First-principles data

PBEsol ΔSCF on r2SCAN+rVV10 geometries predicts that a surface Cu atom (bonded to 9 Cu, and to W of the adsorbate; 0.1 Å below the adsorbate-free surface's top heavy atom) beside reacted WO2Cl2 (split into ClO2W (on Cu) and Cl (on Cu)) on bare Cu(111) surface (adsorption density 1.14 nm⁻²) (remark: its lab check passed, but had no case like this; other products may be lower) has a Cu 2p3/2 core-level binding energy relative to EF (calibrated against one experimental peak) of 933.09 eV and a ΔBE(Cu 2p3/2) vs. the substrate peak of 0.28 eV. HSE06 on r2SCAN+rVV10 geometries gives a bilayer of H-WSeTe (Te-W-Se from the bottom) on H-WSeTe (Se-W-Te from the bottom) in AbA BcB stacking (stacking written from the bottom layer up, anion sites capitalized) (remark: not checked against measurements) a valence-band maximum (VBM) at K vs. vacuum above the slab of -5.663 eV, a layer-projected weight of the valence band maximum (VBM) on layer 1 from the bottom of 1 %, a layer-projected weight of the valence band maximum (VBM) on layer 2 from the bottom of 99 %, a conduction band minimum at 0.58 of the way along Γ–K relative to the top vacuum level of -3.926 eV, a wavefunction weight on layer 1 from the bottom at the conduction band edge Ec of 58 % and a wavefunction weight on layer 2 from the bottom at the conduction band edge Ec of 42 %. r2SCAN on HSE06 geometries predicts that the S_{C}-N_{C} complex in 4H-SiC (4H polytype, charge 0, spin 1/2, on the hexagonal site of C and the quasi-cubic site of C, about Cs symmetry, nucleus: C with 4 Si at 1.88 to 1.89 Å, 3.56 Å from the atom with the most spin, mean of 2 alike) (remark: probably depends on the cell's size) has an integrated spin magnetization in the atom's Voronoi volume of 0.006 electrons. HSE06 on r2SCAN geometries gives an O atom (bonded to 3 Ga and 1 Zn; 2.61 Å from the defect) at an O vacancy holding two H (charge +2; as one H on metal and a hydroxyl; the missing O was bonded to 1 In, 1 Ga and 2 Zn; nearest metals Zn at 1.9 Å, Zn at 2.0 Å, Ga at 2.2 Å, In at 2.4 Å and Ga at 3.5 Å) in amorphous In-Ga-Zn oxide (In:Ga:Zn = 1:4:1) (remark: such values missed their lab check; a learned potential made the glass; the structure isn't a minimum in HSE06) a ¹⁷O C_Q of -4.01 MHz. optB88-vdW//rev-vdW-DF2 gives SiH3CH3* → SiH2CH3* + H* on Si-terminated Mo3Si(110) with 17.7 Si/nm² preadsorbed (1.35 nm² surface supercell) (remark: the same calculation in rev-vdW-DF2 missed its lab check on clean surfaces' barriers; the search may have missed a lower arrangement of the layer; it binds differently on the clean surface) a change in transition-state energy from the clean surface, with both energies relative to the gas of 1.21 eV. r2SCAN meta-GGA predicts that the 11 non-hydroxyl O atoms (those within 4 Å of the defect) at interstitial H (charge +1; as a hydroxyl; nearest metals Ga at 2.4 Å, Zn at 2.6 Å, Ga at 3.2 Å, Zn at 3.4 Å and Zn at 3.6 Å) in a-Ga-Zn-O (cation ratio Ga:Zn = 1:1) (remark: not checked against measurements; a learned potential made the glass; includes a lasting rearrangement of the glass; without the cell's charged background, about 0.2 eV higher per unit of positive charge) has an average defect-induced change in the initial-state O 1s binding energy of the same atoms of 0.02 eV. r2SCAN+rVV10 gives a RuAl/Hf0.5Zr0.5O2/RuAl capacitor (polar Pca2_1 (001) film, (110) electrodes, short-circuited) (8 cation planes thick, ordered alloy, CsCl-type RuAl strained to fit the film, abrupt single-domain model, polarization counted from cubic fluorite, with 1/2 O removed for each outermost cation at its top interface, polarized away from the top interface, at the interface that the polarization points toward) (remark: not checked against measurements; the film reconstructed here) an areal density of O(film)–Al(electrode) contacts of 5.0 per nm², a minimum O(film)–Al(electrode) interatomic distance d_min of 1.82 Å, an average length of interfacial contacts between O atoms of the film and Al atoms of the electrode of 1.92 Å, an areal density of O(film)–Ru(electrode) contacts of 5.0 per nm², a minimum O(film)–Ru(electrode) interatomic distance d_min of 2.18 Å and an average length of interfacial contacts between O atoms of the film and Ru atoms of the electrode of 2.24 Å. r2SCAN meta-GGA predicts that an O atom (bonded to 2 In, 1 Ga and 1 Zn; 3.06 Å from the defect) at interstitial H (charge -1; as a hydroxyl; nearest metals Zn at 2.3 Å, In at 2.5 Å, Zn at 2.5 Å, In at 2.7 Å and In at 3.0 Å) in amorphous In-Ga-Zn oxide (In:Ga:Zn = 3:1:1) (remark: not checked against measurements; a learned potential made the glass; metals trap two of the electrons, and in HSE06 such forms are almost never as stable as charge +1; without the cell's charged background, about 0.2 eV higher per unit of positive charge; with the core hole its sign may differ) has an initial-state ΔBE(O 1s) vs. the O mean in the defect-free film of 0.08 eV and a ΔEB(O 1s, initial state) with respect to the same site in the defect-free cell of 0.02 eV. r2SCAN on r2SCAN+rVV10 geometries predicts that a surface Hf atom (bonded to 4 F and 4 O; 2.3 Å below the adsorbate-free surface's top heavy atom) beside intact adsorbed H2O2 on fluorinated (-111) surface of monoclinic HfO2 with 18.3 F atoms per nm² (adsorption density 0.76 nm⁻²) (remark: the surface is metastable, as it has a lower form; a bond of the surface opens) has a ground-state Bader charge of Hf of 2.74 e and a final-state partial charge on Hf from Bader analysis, including the charge of the core hole of 2.93 e. LAK on r2SCAN geometries predicts that a Zn atom (neighbours O at 1.93, 1.96 and 2.00 Å; H at 1.65 Å; nearest metal Ga at 2.81 Å; 1.65 Å from the defect) at interstitial H (charge -1; as H on metal; nearest metals Zn at 1.7 Å, Ga at 1.7 Å, Ga at 2.8 Å, Ga at 3.0 Å and Ga at 3.4 Å) in a-Ga-Zn-O (cation ratio Ga:Zn = 2:1) (remark: such values missed their lab check; a learned potential made the glass; usually not the lowest form at this charge) has a ⁶⁷Zn quadrupole coupling C_Q (eQV_zz/h) of 12.1 MHz and an electric field gradient asymmetry parameter of 0.75. transition-state theory on HSE06-D3(BJ)//r2SCAN+rVV10 with a ωB97M-V cluster correction gives the reaction O-H* + ZnEt2 → O-ZnEt* + C2H6 (first ligand exchange) on α-cristobalite SiO2(101) surface with OSiMe3 and OH densities of 2.4 and 2.4 nm⁻² (1.63 nm² surface cell) (remark: r2SCAN+rVV10 missed its lab check on barriers) a log_10 k(300 °C) for barrier crossing by the adsorbed reactant (k in s⁻¹) of 3.9 and a log_10 k(400 °C) for barrier crossing by the adsorbed reactant (k in s⁻¹) of 5.1. r2SCAN+rVV10//rev-vdW-DF2 gives the reaction 1/2 [ScBr3]2(g) + 4 SiCl4(g) + 7/2 H2(g) → ScSi(s) + 3 SiBrCl3(g) + 7 HCl(g) (remark: this method missed its lab check, putting depositions too far uphill) an electronic contribution to the reaction energy of 7.19 eV, a thermodynamic driving force as ΔG of reaction at 200 °C, each gas at 1 bar of 5.57 eV, a thermodynamic driving force as ΔG of reaction at 300 °C, each gas at 1 bar of 5.24 eV and a thermodynamic driving force as ΔG of reaction at 400 °C, each gas at 1 bar of 4.91 eV. RPBE predicts that a Pt adatom on Au(100) (remark: the same calculation in r2SCAN+rVV10 missed its lab check on barriers) has a lowest hopping diffusion barrier of 1.087 eV and an adatom–substrate atom exchange barrier of 0.135 eV. r2SCAN+rVV10 predicts that polar orthorhombic (Pca21) Hf0.5Zr0.5O2 with La on 6.25% of the cation sites and Cl on 3.12% of the anion sites (stress-free, one quasi-random Hf15Zr15La2O62Cl2 cell) (remark: not checked against measurements) has a unit-cell parameter a of 5.316 Å, a cell length b of 5.103 Å and a cell parameter c of 5.123 Å. RPBE//rev-vdW-DF2 gives C2H4 on the Hf/N-terminated (100) surface of HfN (remark: the same calculation in rev-vdW-DF2 missed its lab check) an adsorption energy ΔE_ads (exothermic negative) of -0.53 eV and a ΔE_form (ref. CH4(g) and H2(g)) of 1.89 eV. HSE06 hybrid DFT gives the Si_{Ga}-O_{As} complex in zincblende GaAs (charge -1, spin 1/2, about Cs symmetry, nucleus: As with 4 Ga at 2.43 to 2.53 Å, 2.53 Å from the atom with the most spin, mean of 2 alike) (remark: this charge is never the stable one) a ⁷⁵As nuclear quadrupole coupling constant of -38.8 MHz, an asymmetry parameter η of 0.23, an integrated spin magnetization in the atom's Voronoi volume of 0.040 electrons, an integrated s spin density inside the atomic PAW sphere of 0.005 electrons, a l = 1 component of the spin population in the atom's PAW sphere of 0.014 electrons and a Nd↑ − Nd↓ in the atom's PAW sphere of 0.001 electrons. B2GP-PLYP-D3(BJ)//ωB97X-D3(BJ) predicts that the gas-phase dissociative electron attachment e⁻ + SiCl3(hfac) → SiCl2(hfac)⁻ + Cl (hfac: hexafluoroacetylacetonato) (remark: not checked against measurements) has a thermodynamic threshold (T = 0 K) of 0.20 eV. r2SCAN on HSE06 geometries predicts that O on N's site next to Zr on Al's site in wurtzite AlN (space group P63mc) (charge 0, spin 1, about Cs symmetry, nucleus: N with 4 Al at 1.91 to 1.93 Å and 1 Zr at 2.69 Å, 2.69 Å from the atom with the most spin) (remark: the ground state is unsure) has a ¹⁴N nuclear quadrupole coupling constant of 0.85 MHz and an integrated spin magnetization in the atom's Voronoi volume of 0.096 electrons. HSE06 hybrid DFT gives the Mg_{Sb} defect in stibnite Sb2S3 (space group No. 62) (substitutional on Wyckoff letter c (multiplicity 4), sulfur coordination number 6, mean neighbour distance 2.84 Å) a r_min(Mg–S), charge state q = +1 of 2.47 Å, a magnesium displacement from the lattice site in the +1 charge state of 0.81 Å, a r_min(Mg–S), charge state q = -1 of 2.47 Å and a magnesium displacement from the lattice site in the -1 charge state of 0.34 Å. PBEsol on r2SCAN geometries gives vacancy-mediated tantalum diffusion in Ti2CN (space group No. 141) (ordered alloy, substitutional on the Ti site, paired with a Ti vacancy) (remark: not checked against measurements) a solute–vacancy binding energy (positive = attractive) of 0.25 eV. r2SCAN meta-GGA predicts that an O atom (bonded to 3 In and 1 Ga; 3.93 Å from the defect) at an O vacancy holding one H (charge +1; as H on metal; the missing O was bonded to 3 In and 1 Ga; nearest metals In at 2.0 Å, In at 2.1 Å, Ga at 2.1 Å, In at 2.7 Å and Ga at 3.7 Å) in a-In-Ga-O (cation ratio In:Ga = 3:1) (remark: such values missed their lab check; a learned potential made the glass) has a ¹⁷O C_Q of -2.27 MHz and an electric field gradient asymmetry parameter of 0.19. TASK predicts that interstitial H near the interface of Si3N4 with Al0.25Ga0.75N of either polarity (Al0.25Ga0.75N side of interface 2, 2.0 Å in, N face (000-1) against Si3N4, bonds to 1 N when q = +1, to 3 Al when q = -1) (remark: one site in one model; a metastable level in HSE06; the same calculation in HSE06 missed its lab check) has a thermodynamic charge transition level ε(0/-1) referenced to the Al0.25Ga0.75N valence band maximum of 1.35 eV. r2SCAN meta-GGA predicts that vacancy-mediated manganese diffusion in RuSi (space group No. 221) (replacing silicon, with a silicon-site vacancy as its partner) has a QTAIM charge of Mn in the ground-state configuration of 0.83 e, a m_Mn, lowest-energy state of 3.59 Bohr magnetons, a defect-induced volume change upon relaxation, lowest-energy state of -4.5 Å^3, a shortest Mn-Ru distance in the lowest-energy state of 2.56 Å and a shortest Mn-Si distance in the lowest-energy state of 2.86 Å. r2SCAN meta-GGA gives a Zn atom (bonded to 4 O; 3.77 Å from the defect) at an O vacancy (charge +2; the missing O was bonded to 1 In and 3 Zn; nearest metals Zn at 2.1 Å, Zn at 2.1 Å, In at 2.5 Å, Zn at 2.8 Å and In at 3.3 Å) in a-In-Zn-O (cation ratio In:Zn = 1:3) (remark: not checked against measurements; a learned potential made the glass; without the cell's charged background, about 0.2 eV higher per unit of positive charge; with the core hole its sign may differ) an initial-state ΔBE(Zn 1s) vs. the Zn mean in the defect-free film of 0.29 eV and a ΔEB(Zn 1s, initial state) with respect to the same site in the defect-free cell of -0.09 eV. transition-state theory on r2SCAN+rVV10 gives one H2 molecule in amorphous GeO2 (at one cell's bottleneck, in a ring of 8 Ge and 8 O atoms, centred 2.21 Å from the nearest atom of the undisturbed glass, closest contact H to O 2.07 Å) (remark: not checked against measurements; a learned potential made the glass; uncertain by an order of magnitude or more; a real film may be far more permeable) a log10 permeability coefficient (mol m⁻¹ s⁻¹ Pa⁻¹) for that cell at 25 °C, dilute gas of -18.2, a log10 permeability coefficient (mol m⁻¹ s⁻¹ Pa⁻¹) for that cell at 200 °C, dilute gas of -16.4 and a log10 permeability coefficient (mol m⁻¹ s⁻¹ Pa⁻¹) for that cell at 400 °C, dilute gas of -15.4. ωB97M-V/SMD//B3LYP-D4 predicts that the intermediate in the aqueous cleavage of the Si-C bond of Si(OH)3-CH2Si(OH)3 (a cluster model of SiC or SiCO) by water (3 further explicit waters, in pure water, associative path; at this point: adduct) has a Wiberg bond order (WBO) of the silicon–carbon bond to the leaving group of 0.71, a charge of the central Si in Knizia's intrinsic atomic orbital scheme of 1.78 e and an IAO partial charge of the leaving carbon atom of -1.18 e. rev-vdW-DF2 predicts that IrH(CO)4 adsorbed on Ir(111) with an O precoverage of 7.4 nm⁻² (1.61 nm² surface supercell) (remark: this method missed its lab check on clean surfaces; an adsorbed state may be short-lived) has an adsorption energy ΔE_ads (exothermic negative) of -1.89 eV. HSE06//r2SCAN+rVV10 predicts that a rearranged m-ZrO2(001) slab with HF adsorbed on the bare surface at an areal density of 0.9 nm⁻² (surface unit cell of 1.07 nm²) has a vacuum level shift relative to the unmodified surface, referenced to the electrostatic potential deep in the slab of -0.41 eV. r2SCAN meta-GGA gives a Zn atom (bonded to 4 O; 3.83 Å from the defect) at an O vacancy holding one H (charge -1; as H on metal; the missing O was bonded to 4 Zn; nearest metals Zn at 1.9 Å, Zn at 2.0 Å, Zn at 2.1 Å, Zn at 2.2 Å and Zn at 3.4 Å) in a-Ga-Zn-O (cation ratio Ga:Zn = 1:5) (remark: such values missed their lab check; a learned potential made the glass; it may ionize in a larger cell; metals trap two of the electrons, and in HSE06 such forms are almost never as stable as charge +1) a ⁶⁷Zn quadrupole coupling C_Q (eQV_zz/h) of 11.3 MHz and an electric field gradient asymmetry parameter of 0.41. r2SCAN molecular dynamics predicts that one impact of a neutral 50 eV Ar atom on initially bare Si(100), with buckled dimers (p(2×2)), after adding 13.5 F per nm² (incident at 55° from the normal, on a line that passes 1.98 Å from F 1.0 Å above the top and 0.81 Å from F 0.9 Å above the top, slab at 0 K, depths below the host's highest atom, negative above it) (remark: one trajectory, not a mean) has an E_kin,slab(t = 0.8 fs) of 0.00 eV, an E_kin,slab(t = 5 fs) of 0.00 eV, an E_kin,slab(t = 9.2 fs) of 0.00 eV, an E_kin,slab(t = 13.4 fs) of 0.05 eV, an E_kin,slab(t = 17.7 fs) of 0.22 eV and an E_kin,slab(t = 21.9 fs) of 0.31 eV. r2SCAN+rVV10 gives the band of the Al-O stretch of OH bonded to two Al and Mo (mixed with the bend of OH bonded to two Al and Mo; antisymmetric Mo-O stretch of O bonded to two Al and Mo; one mode per cell) at the reacting site before the step O-H* + (O)2MoF4* → (O)3MoF3* + HF (earlier: MoF6 binds at O-H and loses F as HF, then the grafted group loses F as HF to another O-H) on hydroxyl-covered (0001) face of alpha-Al2O3 with 15.3 bridged OH groups/nm² (1.4 nm² supercell) a mean bond length ⟨r⟩ of the stretching bonds of 1.836 Å and a bond-projected interatomic force constant in Cartesian coordinates of 9.4 eV/Å². HSE06 hybrid DFT gives the H_{i}-Hf_{Y} complex in cubic Y2O3 (charge -1, spin 1/2, on the Y site with 6 O at a mean 2.28 Å, about C1 symmetry, nucleus: Hf with 6 O at 2.06 to 2.14 Å, part of the defect, 3.52 Å from the atom with the most spin) an integrated spin magnetization in the atom's Voronoi volume of 0.004 electrons and a Nd↑ − Nd↓ in the atom's PAW sphere of 0.003 electrons.